First-principles data

clean Si(111)-2×2 adatom surface, neutral S atom on Si's site, 1.54 nm² cell by r²SCAN+rVV10 (remark: includes a rearrangement of the surface) → mean length of the S atom's bonds to the host (in the top atomic layer (a site that bears an adatom)) 2.32 Å, average S–host bond length at a threefold site of the top atomic layer 2.30 Å, average sulfur–host bond length (sulfur in the second atomic layer) 2.33 Å, mean S–host bond length with S two atomic layers below the topmost layer 2.37 Å, average bond length between a S atom in the sixth atomic layer and its host neighbors 2.31 Å